amorphous In-Ga-Zn oxide (In:Ga:Zn = 4:1:1), Zn atom (bonded to 4 O; 3.54 Å from the defect) at interstitial H (charge +1; as a hydroxyl; nearest metals Ga at 2.7 Å, In at 2.7 Å, In at 2.8 Å, In at 2.9 Å and In at 3.0 Å) / LAK on r2SCAN geometries (remark: such values missed their lab check; a learned potential made the glass; includes a lasting rearrangement of the glass) / nuclear quadrupole coupling constant C_Q of ⁶⁷Zn -23.7 MHz
β-silicon nitride (space group No. 176), Si-site Pd, charge -1, spin 3/2, about Cs symmetry, nucleus: N with 2 Si at 1.68 Å and 1 Pd at 2.03 Å, 2.03 Å from the atom with the most spin / r2SCAN on HSE06 geometries (remark: the ground state is unsure) / e²Qq/h (¹⁴N) -2.00 MHz / spin density integrated over the atom's Voronoi cell 0.270 electrons
ZnTe (space group F-43m), Cd on Zn's site at the Zn core of the 30° Shockley partial, Burgers vector 1/6⟨112⟩, line along ⟨110⟩, glide plane (111), core structure: glide set, unreconstructed, one defect per 17.3 Å of line / r2SCAN (remark: this method missed its lab check in Si) / binding energy to the dislocation (positive = attractive) at a Fermi level 0.44 eV above the VBM 0.11 eV / binding energy to the dislocation (positive = attractive) at a Fermi level 1.04 eV above the VBM 0.14 eV
wurtzite ZnS with Cd on 4.17% of the cation sites, stress-free, one quasi-random Zn46Cd2S48 cell, single domain / r2SCAN+rVV10 (remark: not checked against measurements) / second-order elastic constant C11 127 GPa / second-order elastic constant C12 62 GPa / second-order elastic constant C13 48 GPa / second-order elastic constant C33 152 GPa / second-order elastic constant C44 28 GPa
alpha-Al2O3 (space group R-3c), C on O's site next to F on O's site, in its lowest form at each charge / r2SCAN (remark: not checked against measurements) / defect relaxation volume for q = 0 7.7 Å^3
Si(100)-(2×1):F with F–Si–Si–F dimers, C atom (in C4F5; bonded to 2 F and C; C-F 1.30 to 1.31 Å, C-C 1.34 Å) of reacted hexafluorobutadiene (split into C4F5 (on Si) and F (on Si)), areal coverage of 0.85 per square nanometer / HSE06 ΔSCF on r2SCAN+rVV10 geometries (remark: its lab check passed, but had no case like this; other products may be lower; less sure, as electrons probably drifted into a level that the hole pulls down) / binding energy Eb of the carbon 1s level with respect to the vacuum level of the surface without adsorbates (calibrated to one measured line) 295.43 eV
α-cristobalite SiO2(101) with 4.9 Cl per nm², one impact of a neutral 25 eV Ar atom, incident along the normal, aimed at a point 0.1 Å from the highest Si atom, on a line that passes 0.79 Å from Cl 1.9 Å above the top and 0.10 Å from Si at the top, slab at 0 K, at the moment of the greatest force on the projectile / r2SCAN molecular dynamics (remark: one trajectory, not a mean) / total force on the impinging particle 29.2 eV/Å / distance between the projectile and the nearest Cl atom 1.73 angstrom / projectile depth below the topmost host atom (negative if above) -3.12 angstrom / projectile kinetic energy 9.90 eV
H adatom on Ni-terminated δ-Ni2Si(100) (b < a < c setting) with 2.9 CH2CHCH2 nm⁻² preadsorbed, A = 1.05 nm² / rev-vdW-DF2 (remark: this method missed its lab check on clean surfaces) / E_form (ref. H2(g)) -0.30 eV / E_ads − E_ads(clean surface), positive if weaker -0.03 eV
indium phosphide (space group No. 216), substitutional Se on the P site at the P-core 90° Shockley partial, Burgers vector 1/6⟨112⟩, line along ⟨110⟩, glide plane (111), core structure: glide set, with the double-period reconstruction, one defect per 16.7 Å of line / r2SCAN / nearest-neighbor distance of Se in bulk, q = +1 2.73 angstrom / net charge on the selenium atom from Löwdin population analysis, for the bulk defect with total charge +1 -0.18 e
bixbyite indium oxide (space group No. 206), O-site C paired with In-site Mo, charge +3, on the In site with 6 O at 2.18 Å, atom: Mo with 1 C at 1.82 Å and 5 O at 2.02 to 2.13 Å, part of the defect / PBEsol ΔSCF on r2SCAN geometries (remark: such values missed their lab check, which had only other elements; less sure, as charge may have moved towards the hole) / Mo 3d BE shift referenced to the molybdenum-on-indium defect with charge +3 -2.07 eV
cubic dysprosium oxide, Dy-site vanadium, Wyckoff position 24d, coordinated by 6 O at an average distance of 2.28 Å / r2SCAN with HSE06 band edges (remark: such peaks were too low in GaN; this method missed its lab check on levels) / free-to-bound emission peak (radiative hole capture, initial q = 0) 1.82 eV
the reaction Rh(acac)(CO)2* → Rh(CH3C(O)CHC(CH2)O)(CO)2* + H* on Rh(100), acac: acetylacetonate / harmonic transition-state theory on optB88-vdW//rev-vdW-DF2 (remark: the same calculation in rev-vdW-DF2 missed its lab check on barriers) / log10 of the forward rate constant in s⁻¹ at 200 °C 8.9 / log10 of the forward rate constant in s⁻¹ at 300 °C 9.7 / log10 of the forward rate constant in s⁻¹ at 400 °C 10.3 / log10 of the reverse rate coefficient in s⁻¹ per surface site at 300 °C, for unit coverages of the reacting species 8.0 / log10 of the reactive sticking probability at 300 °C 0.0